{"compound": "orthorhombic silicon disulfide", "experimental value": "formation enthalpy = -250.6 kJ/mol (298 K)", "method": "r2SCAN+rVV10", "formation energy from the elements [eV per atom]": -0.75}
{"compound": "covellite CuS", "space_group": "P63/mmc", "system": "(10-11) surface, ending in Cu (out of CuS) over Cu, 2 S (out of CuS2) and CuS2 and, on the other side, ending in Cu (out of CuS2) over S (out of CuS) and CuS", "method": "DFT-r2SCAN", "mean surface excess energy per unit area [J/m^2]": 0.57, "mean tensile surface stress τ (in-plane average) [N/m]": -0.2}
{"compound": "montroydite (mercuric oxide)", "space_group": "No. 62", "system": "(011) slab, terminated by O over 2 Hg, from the bulk band edges", "method": "r2SCAN+rVV10", "electron affinity χ [eV]": 5.04}
{"compound": "β-silicon nitride", "space_group": "No. 176", "system": "Ti–P complex (Ti_Si–P_Si)", "method": "PBE0", "remark": "some electrons of P_Si–Ti_Si(-5) may be the host's own; P_Si–Ti_Si(-5) may not be converged; some electrons of P_Si(-3) may be the host's own", "binding energy Eb for (P_Si–Ti_Si)⁵⁻ formed from P_Si³⁻ + Ti_Si²⁻ (positive if bound) [eV]": -1.15}